PBEsol run on InP: InP with 1 Si and 2 H added, and 2 In removed, structure bb84a5 finished: energy relative to the initial configuration = 1.13 eV